Computed values

Calculations on Pt2SeS (space group P-4m2) with r²SCAN yield a lattice thermal conductivity in its best direction at 300 K by the Boltzmann equation in r2SCAN of 51.55 W/(m K).

With r²SCAN, we obtain for π-SnSe (space group #198) (without spin polarization) a density of 5.67 g/cm³ and a cohesive energy of 3.34 eV/atom. As measured, SnSe (Pnma) has a cohesive energy of 619 kJ/mol (heats of formation). As measured, SnSe (orthorhombic, Pnma) has a density of 6.179 g/cm³ (300 K).

With HSE06+D3, we obtain for Cu1 Se1 (space group #194) a density of 6.11 g/cm³ and an energy above competing phases of 106 meV/atom. In the lab, Cu1 Se1 (klockmannite, P63/mmc) shows a density of 6.122 g/cm³ (298 K, X-ray density).

Calculations on Ga1 Li1 O6 Ti2 (space group #12) with r2SCAN, of the electrons alone, at long wavelengths yield a birefringence of 0.636 and a refractive index of 2.105.

Calculations on the (10-10) face of Ba1 Hf1 Se3 (space group #194) with r2SCAN+rVV10 yield a work function of 4.37 eV.

With r²SCAN, we obtain for Ca3 N3 W1 (space group #63) a spin polarisation of the current, negative for the minority spin of 34 %, a lowest plasma frequency of any direction of 1.21 eV, a highest plasma frequency of any direction of 2.42 eV, a resistivity times mean free path of 42.5 10⁻¹⁶ Ω m², a resistivity times mean free path, along the best axis of 25.7 10⁻¹⁶ Ω m² and a resistivity times mean free path, along the worst axis of 66.8 10⁻¹⁶ Ω m².

With r²SCAN, we obtain for V4C7S8 (space group P-3) a volume of 15.5 Å³ per atom.

With r²SCAN, we obtain for ordered Cs₂Te₁.₅S₁.₅ (space group #1) a calculated least direct gap of 1.24 eV.

With r2SCAN+U, we obtain for Cu2Nb4O11 (space group Cc) a formation energy of -2.53 eV per atom.

Calculations on La3AlTe6 (space group Cmc21) (temperature: 900, bands: hse06, carriers: holes, doping: 19) with strained cells' stresses (r2SCAN) yield a longitudinal modulus, as AMSET was given it of 61 GPa.

Calculations on the (13-3) face of Co3 Cu1 O6 (space group #12) with r²SCAN yield a surface energy of 0.92 J/m².

With r²SCAN, we obtain for O2 Te1 Y2 (space group #139) a density of 5.84 g/cm³, an energy above competing phases of -108 meV/atom and a cohesive energy of 6.49 eV/atom.

Calculations on KTlSe (space group P3m1) with r2SCAN+rVV10 yield a density of 5.30 g/cm³, an energy above competing phases of 29 meV/atom and a cohesive energy of 2.84 eV/atom.

Calculations on La5Ni2B2N5 (space group I4/mmm) with r²SCAN yield a bulk modulus of 145 GPa.

With r2SCAN+rVV10, we obtain for F6 N1 O1 P1 (space group #4) a density of 2.82 g/cm³ and a cohesive energy of 3.97 eV/atom.

With r2SCAN+rVV10, we obtain for F2 H1 K1 Mg1 (space group #194) a volume of 13.0 Å³ per atom.